{"formula": "KF (100) (Fm-3m) with a Gd2O3 (110) (Ia-3) overlayer", "xc": "r2SCAN+rVV10 with HSE06 band edges", "remark": "4f levels left out", "band offset VBM(Gd2O3) − VBM(KF) [eV]": 3.17, "band offset CBM(Gd2O3) − CBM(KF) [eV]": 0.160}
{"formula": "TiSe2 (0001) (P-3m1)/AgBr (111) (Fm-3m) stack", "xc": "r2SCAN+rVV10 with HSE06 band edges", "remark": "this method failed a lab check: a barrier's change between two metals on one substrate", "n-type Schottky barrier height [eV]": 1.44, "p-type Schottky barrier height [eV]": 0.503}
{"formula": "Fddd TiSi2(111) on Im-3m W(100), fit 4", "xc": "r2SCAN+rVV10", "ideal work of separation [J/m2]": 4.93, "smallest cross-interface atomic separation [Å]": 2.33, "work function of TiSi2 minus that of W [eV]": 0.201}
{"formula": "YZn (100) (Pm-3m)/CaO (100) (Fm-3m) stack, fit 2", "xc": "r2SCAN+rVV10 with HSE06 band edges", "remark": "this method failed a lab check: a barrier's change between two metals on one substrate", "n-type Schottky barrier height [eV]": 1.91, "p-type Schottky barrier height [eV]": 3.41}